DFT results

At the r²SCAN level, one N atom replacing one O atom in a-InGaZnO4 (at an O site originally bonded to In at 2.06 Å, Zn at 2.16 Å, In at 2.21 Å, In at 2.24 Å, Fermi level at the conduction band minimum, against ½N2 and ½O2) (remark: a learned potential made the glass; not checked against measurements, and a related check on crystals missed; a single hole may be bound too weakly; one site in one model) shows a formation energy in charge state 0 of 4.76 eV.
At the r2SCAN+rVV10 level, SiHMe3 adsorbed on dried amorphous SiO2, with strained, exposed Si and 1.4 free OH per nm² (molecularly adsorbed at 0.69 per nm²) (remark: one small patch, and a learned potential made the glass; the surface is metastable, as it has a lower form; at best metastable, as a reacted form is lower in r2SCAN+rVV10) shows a net charge of the adsorbed species by Bader partitioning of 0.08 e and a vacuum energy level shift on adsorption of -0.86 eV.